Computed values

[MACE-MPA-0+D3(BJ) (machine-learned potential)] monoclinic Ga3AlNAs3 in Pm, (001) in-plane biaxial strain of +1%: lowest zone-centre optic mode frequency (negative when imaginary) = 66.00 1/cm
[PET-OMat-S+D3(BJ) (machine-learned potential)] 3R-silver indium oxide, [11-20] axis strained uniaxially by -3%: lowest zone-centre optic mode frequency (negative when imaginary) = 76.01 1/cm
[DFT (PBEsol)] trigonal ordered PbBe2S1.5Se1.5 in P3m1, with the lattice vectors of Hg2Be4S3Se3: lowest zone-centre optic mode frequency (negative when imaginary) = -64.38 1/cm
[hybrid DFT (HSE06)] orthorhombic MgCuO2 in Cmme: lowest zone-centre optic mode frequency (negative when imaginary) = -181.4 1/cm
[DFT (r2SCAN)] cubic TiNbVW in F-43m, (001) in-plane biaxial strain of +1.5%: lowest zone-centre optic mode frequency (negative when imaginary) = 154.7 1/cm
[DFT (PBEsol)] CsCl-type MnPd, under +5.4% shear between [110] and [001] (remark: not the ground state): lowest zone-centre optic mode frequency (negative when imaginary) = 187.3 1/cm
[hybrid DFT (HSE06)] monoclinic BePb3S4 in C2/m: lowest zone-centre optic mode frequency (negative when imaginary) = 22.82 1/cm
[rev-vdW-DF2] Cu3Au-type Pt3Sn, (001) in-plane biaxial strain of -1%: lowest zone-centre optic mode frequency (negative when imaginary) = 83.46 1/cm
[MACE-MPA-0 (machine-learned potential)] monoclinic Ag6Zn in C2/m: lowest zone-centre optic mode frequency (negative when imaginary) = 59.12 1/cm
[rigid-ion Morse (force field)] monoclinic ordered Sr0.2Ca0.8O in C2/m: lowest zone-centre optic mode frequency (negative when imaginary) = 121.7 1/cm
[DFT (LDA)] monoclinic gallium(I) chloride in C2/m: lowest zone-centre optic mode frequency (negative when imaginary) = 41.86 1/cm
[SevenNet-0 (machine-learned potential)] rhombohedral ordered In1.5Al0.5Se3 in R3, (0001) in-plane biaxial strain of +0.75%: lowest zone-centre optic mode frequency (negative when imaginary) = 23.19 1/cm
[HSE12] tetragonal YSc2InN in P4/mmm, [110] axis strained uniaxially by -0.75%: lowest zone-centre optic mode frequency (negative when imaginary) = 115.1 1/cm
[DFT (PBEsol)] Sc2O2Se in P-3m1, -2% uniaxial strain along [0001]: lowest zone-centre optic mode frequency (negative when imaginary) = 159.2 1/cm
[DFT (PBEsol)] tetragonal Ag2BC2 in I4/mmm: lowest zone-centre optic mode frequency (negative when imaginary) = 32.24 1/cm
[Stillinger-Weber (force field)] rhombohedral ordered HgSe0.5Te0.5 in R3m, (11-20) in-plane biaxial strain of +4.5%: lowest zone-centre optic mode frequency (negative when imaginary) = 27.08 1/cm
[DFT (r2SCAN)] rhombohedral ScSbNi2O6 in R3, (11-20) in-plane biaxial strain of -1% (remark: not the ground state): lowest zone-centre optic mode frequency (negative when imaginary) = 179.1 1/cm
[hybrid DFT (HSE06)] rhombohedral Sc2SbTe in R-3m: lowest zone-centre optic mode frequency (negative when imaginary) = 115.5 1/cm
[DFT (PBEsol)] Ag4Cl3Br in I-42m, +1.5% uniaxial strain along [001], other dimensions held: lowest zone-centre optic mode frequency (negative when imaginary) = 20.74 1/cm
[DFT (PBEsol)] monoclinic RbLiZn3O4 in Cm: lowest zone-centre optic mode frequency (negative when imaginary) = 92.10 1/cm, average high-frequency dielectric constant = 4.168, zero-frequency electronic refractive index (directional average) = 2.042
[DFT (r2SCAN)] orthorhombic Ba2Co3S5 in Cmmm (remark: not the ground state): lowest zone-centre optic mode frequency (negative when imaginary) = -68.69 1/cm
[hybrid DFT (HSE06)] orthorhombic ruthenium monosilicide in Immm: lowest zone-centre optic mode frequency (negative when imaginary) = 192.3 1/cm
[r2SCAN+rVV10] monoclinic TlCdFBr2 in P21/m, (001) in-plane biaxial strain of +1%: lowest zone-centre optic mode frequency (negative when imaginary) = 35.89 1/cm
[HISS] LuNbN2 in P63/mmc: lowest zone-centre optic mode frequency (negative when imaginary) = 90.98 1/cm
[DFT (PBEsol)] tetragonal ZrTa2Nb3 in P4/mmm: lowest zone-centre optic mode frequency (negative when imaginary) = 52.18 1/cm, basal-plane ρ_e-ph at 300 K = 34.04 μΩ cm, c-axis electron-phonon resistivity at 300 K = 60.98 μΩ cm, electron-phonon interaction constant lambda = 1.582, electron mean free path λ (300 K) = 1.552 nm
[DFT (PBEsol)] Al5Bi3Se3 in Pmm2: lowest zone-centre optic mode frequency (negative when imaginary) = 29.76 1/cm
[hybrid DFT (HSE06)] hexagonal TaNiP in P63/mmc: lowest zone-centre optic mode frequency (negative when imaginary) = 95.78 1/cm
[hybrid DFT (HSE06)] rhombohedral CdScS2 in R-3m: lowest zone-centre optic mode frequency (negative when imaginary) = 29.88 1/cm
[DFT (PBEsol)] orthorhombic BaLaAgS3 in Cmcm, [001] axis strained uniaxially by +1.5%: lowest zone-centre optic mode frequency (negative when imaginary) = 48.92 1/cm
[hybrid DFT (HSE06)] monoclinic ordered SrPb2Te2.5S0.5 in C2/m: lowest zone-centre optic mode frequency (negative when imaginary) = -27.26 1/cm
[DFT (PBEsol)] chalcopyrite copper aluminum telluride, (001) in-plane biaxial strain of -0.8%: lowest zone-centre optic mode frequency (negative when imaginary) = 56.81 1/cm
[PET-OMAD-S (machine-learned potential)] LiLuRuH6 in F-43m: lowest zone-centre optic mode frequency (negative when imaginary) = 137.4 1/cm